Calculated properties

the reaction Hf(CH3O)(MeCp)2(CH2)* → Hf(CH3O)(MeCp)2* + CH2* on Si-terminated HfSi(210) (axes b < c < a)
functional: rev-vdW-DF2
r(Hf···C) of the scissile bond in the transition structure: 3.85 Å
abs(ν_imag) at the TS, rigid slab: 226 1/cm
net QTAIM charge on the adsorbate in the transition state: -0.65 e
zero-point energy contribution to the forward activation barrier: -0.07 eV